Calculated properties

Within DFT (PBEsol), a neutral Si vacancy in Zr3SiO8 in P-43m (48-atom cell, from the pure elements) is found to have a formation energy of 14.54 eV. The neutral Zn vacancy (V_Zn) in ZnO in #71 (under -1% of biaxial strain in the (110) plane, 32-atom cell, O-rich) was studied in PBE+D3(BJ) (remark: doubtful: it includes the strain energy of another functional's geometry), where its formation energy equals 1.27 eV. Within PET-OMat-S+D3(BJ) (machine-learned potential), neutral interstitial Sb (Sb_i) in ordered Sb2Se0.5Te2.5 in #12 (30-atom cell, from the pure elements) is found to have a formation energy of 1.62 eV. Neutral antisite Se on the S sublattice (Se_S) (site 2 of 2) in Zn6S2Se3Te in #156 (36-atom cell, from the pure elements) was studied in r2SCAN meta-GGA, where its formation energy equals 0.15 eV. The neutral Te vacancy (V_Te) (site 6 of 8) in Ge2BiSb3Te8 in #6 (28-atom cell, from the pure elements) was studied in MACE-MPA-0 (machine-learned potential) (remark: doubtful: it includes the strain energy of another functional's geometry), where its formation energy equals 1.27 eV. Within DFT (PBE), the neutral O vacancy (V_O) (next to 1 Si and 1 Ti) in TiSi2O6 in #21 (36-atom cell, from the pure elements) (remark: doubtful) is found to have a formation energy of 5.54 eV. The neutral C vacancy (V_C) (next to 4 Si) in WSiC2 in #156 (under -0.5% of biaxial strain in the (0001) plane (on the ordered crystal's own axes), 32-atom cell, from the pure elements) was studied in PET-OMAD-S (machine-learned potential), where its formation energy equals 1.76 eV. Within PBE+D3(BJ), neutral antisite Se on the S sublattice (Se_S) (site 1 of 3) in ordered GaSe0.25S0.75 in #156 (32-atom cell, from the pure elements) is found to have a formation energy of 0.35 eV. A neutral W vacancy in NbW2CN2 in P-6m2 (24-atom cell, from the pure elements) was studied in DFT-LDA, where its formation energy equals 3.28 eV. Within r2SCAN+rVV10, neutral interstitial F (F_i) in rutile SnO2 (24-atom cell, Sn-rich) (remark: doubtful: it includes the strain energy of another functional's geometry) is found to have a formation energy of 0.99 eV. A neutral Ge vacancy (site 3 of 4) in Ge2Si5 in Cm (42-atom cell, Ge-rich) was studied in MACE-MPA-0 (machine-learned potential), where its formation energy equals 2.43 eV. Within DFT-LDA, a neutral O interstitial in Al2AsSb in R3m (28-atom cell, from the pure elements) (remark: doubtful: it includes the strain energy of another functional's geometry) is found to have a formation energy of -2.40 eV. The neutral Cu vacancy (V_Cu) (site 4 of 4) in AgCu7O4 in #12 (36-atom cell, from the pure elements) was studied in DFT-LDA (remark: doubtful: it includes the strain energy of another functional's geometry), where its formation energy equals 1.14 eV. Neutral antisite Ge on the Si sublattice (Ge_Si) (next to 1 Ge and 3 Si) in ordered Sn0.125Si0.375Ge0.5 in #6 (32-atom cell, from the pure elements) was studied in DFT (PBE) (remark: doubtful), where its formation energy equals -0.07 eV. The neutral S vacancy (V_S) (next to 3 Hg and 1 Zn) in ordered Mg0.2Hg0.2Zn0.6S in #8 (30-atom cell, from the pure elements) was studied in DFT (PBEsol), where its formation energy equals 0.95 eV. Within rSCAN, a neutral Ti vacancy in Ti3Co3GeSi2 in P31m (27-atom cell, from the pure elements) (remark: doubtful: it includes the strain energy of another functional's geometry) is found to have a formation energy of 3.18 eV. Within r2SCAN meta-GGA, a neutral Ti vacancy in B2 TiRu in Pm-3m (32-atom cell, Ti-rich) (remark: doubtful: it includes the strain energy of another functional's geometry) is found to have a formation energy of 4.28 eV. The neutral Cu vacancy (V_Cu) in ordered CuGaS1.5Se0.5 in #5 (32-atom cell, from the pure elements) was studied in DFT (PBE) (remark: doubtful: it includes the strain energy of another functional's geometry), where its formation energy equals 0.50 eV. A neutral Mo interstitial in WMo3S8 in Pmm2 (24-atom cell, from the pure elements) was studied in PET-OMat-S (machine-learned potential) (remark: doubtful: it includes the strain energy of another functional's geometry), where its formation energy equals 1.68 eV. Within r2SCAN meta-GGA, the neutral O vacancy (V_O) (site 1 of 2) in ordered Ga1.5Al0.5O3 in #146 (40-atom cell, from the pure elements) is found to have a formation energy of 5.35 eV. Neutral interstitial Cu (Cu_i) in 1T-SnSe2 (27-atom cell, Se-rich) was studied in DFT-LDA, where its formation energy equals 0.29 eV. Neutral interstitial S (S_i) in ZrSiS in #129 (24-atom cell, from the pure elements) was studied in RPBE (remark: doubtful: it includes the strain energy of another functional's geometry), where its formation energy equals 5.27 eV. A neutral Ni vacancy (site 1 of 3) in Fe3CoNi8 in Cmmm (24-atom cell, from the pure elements) was studied in MACE-MPA-0 (machine-learned potential), where its formation energy equals 1.80 eV. Within SevenNet-l3i5 (machine-learned potential), neutral interstitial Cu (Cu_i) in HfPtSe4 in #164 (24-atom cell, from the pure elements) (remark: doubtful: it includes the strain energy of another functional's geometry) is found to have a formation energy of 0.34 eV. The neutral Cl vacancy (V_Cl) (site 1 of 2) in ordered Cs0.5Rb0.5NiCl3 in #187 (30-atom cell, from the pure elements) was studied in DFT (PBEsol) (remark: doubtful: it includes the strain energy of another functional's geometry), where its formation energy equals 2.32 eV. A neutral Mg vacancy (site 3 of 3) in Mg3ZnF8 in Pmmm (36-atom cell, from the pure elements) was studied in r2SCAN meta-GGA (remark: doubtful: it includes the strain energy of another functional's geometry), where its formation energy equals 13.09 eV. Within SevenNet-l3i5+D3(BJ) (machine-learned potential), neutral interstitial O (O_i) in β-InSe in #194 (under -4.5% of biaxial strain in the (0001) plane, 32-atom cell, In-rich) is found to have a formation energy of -0.32 eV. Neutral interstitial H (H_i) in TiMoPd2Si4 in #123 (32-atom cell, from the pure elements) was studied in PET-MAD-S 1.6 (machine-learned potential), where its formation energy equals 0.98 eV. The neutral N vacancy (V_N) (site 5 of 8) in ordered Si1.5Ge1.5N4 in #6 (28-atom cell, from the pure elements) was studied in PBEsol+D3(BJ) (remark: doubtful: it includes the strain energy of another functional's geometry), where its formation energy equals 2.94 eV. Neutral antisite Zn on the As sublattice (Zn_As) (next to 1 Sn and 3 Zn) in ZnSnAs2 in #160 (28-atom cell, from the pure elements) was studied in optB88-vdW (remark: doubtful: it includes the strain energy of another functional's geometry), where its formation energy equals 1.55 eV. Within PET-OMat-S (machine-learned potential), the neutral Co vacancy (V_Co) (site 2 of 2) in Co3NiSi8 in #65 (24-atom cell, from the pure elements) is found to have a formation energy of 2.67 eV. The neutral S vacancy (V_S) (site 2 of 3) in ordered HgS0.6Te0.4 in #8 (30-atom cell, from the pure elements) was studied in r2SCAN+SOC (remark: doubtful: it includes the strain energy of another functional's geometry), where its formation energy equals 1.19 eV.